Calculated properties

At the transition-state theory on rev-vdW-DF2//r²SCAN+rVV10 level, the reaction HfCp(NMe2)3 → C11H22HfN3* + H* (by C-H scission; HfCp(NMe2)3 = (cyclopentadienyl)tris(dimethylamido)hafnium) at a full inhibitor layer of butyltrihydroxysilane (bound by Si(nBu)(OH)3 → SiC4H11O3* + ½ H2; 5.1 per nm²), less one molecule per cell, on Ru (0001), bare (surface cell area 1.57 nm², p = 10 Pa) (remark: not checked against measurements; a higher saddle may lie on the way; an unconfirmed saddle; the reference layer relaxed to a lower form; with estimated vibrations) shows a log10 of the forward rate constant from the adsorbed state (s⁻¹) at 250 °C of -18.7.
At the RPBE//r²SCAN+rVV10 level, the reaction Ru(tmm)(CO)3 → C7H5O3Ru* + H* (by C-H scission; Ru(tmm)(CO)3 = tricarbonyl(trimethylenemethane)ruthenium) on Cu (100), bare (cell footprint 1.01 nm²) (remark: not checked against measurements) shows a ΔE$_{rxn}$ (separated reactants → adsorbed products) of 1.97 eV.
According to transition-state theory on optB88-vdW//r²SCAN+rVV10, the reaction HfCl4 → HfCl3* + Cl* at a full inhibitor layer of isopropanol (bound by iPrOH + OH* → C3H7O* + H2O; 5.0 per nm²) on amorphous HfO2 with 6.7 OH per nm² (1.19 nm² cell, gas at 10 Pa) (remark: not checked against measurements; from a constrained structure, not a true saddle; includes a rearrangement of the surface; one patch of a glass that a learned potential made; other bonds change too; the product can fall back, so it assumes a further step that takes 1 s; with estimated vibrations) has a log10 of the net rate per site in s⁻¹ at 150 °C, ignoring competing reactions of -11.2, a log10 of the net rate per site in s⁻¹ at 250 °C, ignoring competing reactions of -9.4 and a log10 of the net rate per site in s⁻¹ at 350 °C, ignoring competing reactions of -8.5.
At the rev-vdW-DF2//r²SCAN+rVV10 level, the reaction [C12H28NSi]* + Ru(EtCp)2 → EtCp* + [C12H28NSi]Ru(EtCp)* (Ru(EtCp)2 = bis(ethylcyclopentadienyl)ruthenium) at a full inhibitor layer of (dimethylamino)dimethyl(octyl)silane (bound by SiMe2(nOct)(NMe2) → SiC12H28N* + ½ H2; 1.1 per nm²), less one molecule per cell, on clean TiN(100) (cell footprint 1.78 nm²) (remark: not checked against measurements; from a constrained structure, not a true saddle; its electronic state is in doubt) shows a transition-state energy referenced to the reactants at infinite separation of 4.14 eV and a transition-state energy relative to the adsorbed state of 5.23 eV.
According to ωB97M-V//r²SCAN+rVV10, the reaction O-H* + MoO2Cl2 → O-MoO2Cl* + HCl at a full inhibitor layer of (dimethylamino)dimethyl(octyl)silane (bound by SiMe2(nOct)(NMe2) + H* → SiC10H23* + C2H7N; 2.8 per nm²), less one molecule per cell, on amorphous SiO$_{2}$ with 4.1 OH/nm² (cell footprint 1.45 nm²) (remark: not checked against measurements; one patch of a glass that a learned potential made; the reference layer relaxed to a lower form; the slab has a lower form) has a transition-state energy referenced to the reactants at infinite separation of 0.37 eV, a transition-state energy relative to the adsorbed state of 1.06 eV, a ΔE$_{rxn}$ (separated reactants → adsorbed products) of 0.15 eV and an overall energy change of reaction from isolated reactants to isolated products of 0.18 eV.
At the transition-state theory on rev-vdW-DF2//r²SCAN+rVV10 level, the reaction [C4H9S]* + AlCl3 → Cl* + [C4H9S]AlCl2* at a full inhibitor layer of butanethiol (bound by BuSH → C4H9S* + ½ H2; 6.1 per nm²), less one molecule per cell, on W (110), bare (surface cell area 1.48 nm², p = 10 Pa) (remark: not checked against measurements; from a constrained structure, not a true saddle; other bonds change too; the reference layer relaxed to a lower form; the top may be a constrained point on the way into the layer; with estimated vibrations) shows a log10(k_−1/s⁻¹) for the reverse step at 250 °C of -2.3.